* NH<sub>2</sub>- and H-passivated Si(100)-2×1 with one of each per dimer, lined up on opposite sides of the dimer row, reaction N-H* + Zr(NMe2)4 → N-Zr(NMe2)3* + HNMe2 (first ligand exchange), simulation box cross-sectional area: 1.18 nm2: HSE06-D3(BJ)//r2SCAN+rVV10 (remark: not checked against measurements) energy change on reactant adsorption (adsorbed minus separated) -1.04 eV, E(separated products) − E(separated reactants) -0.72 eV, E(separated products) − E(separated reactants) at the best site found -0.91 eV, reaction energy ΔE<sub>r</sub> before product desorption, referenced to the separated reactants -1.29 eV, gaseous product desorption energy 0.57 eV
* hydroxylated α-cristobalite SiO<sub>2</sub>(101) with 4.9 single silanols per nm², reaction O-MoCl4* + NH3 → O-MoCl3(NH2)* + HCl (co-reactant's ligand exchange; following O-H* + MoCl5 → O-MoCl4* + HCl; the grafted Mo is bonded to one O of the surface), slab model with a 1.63 nm² lateral cell: HSE06-D3(BJ)//r2SCAN+rVV10 with a CCSD(T) cluster correction (remark: not checked against measurements) energy of adsorption before reaction, with negative values for bound states -1.46 eV, energy of reaction between isolated reactants and isolated products 0.22 eV, energy of the adsorbed products relative to the separated reactants, before desorption -0.29 eV, product desorption energy 0.51 eV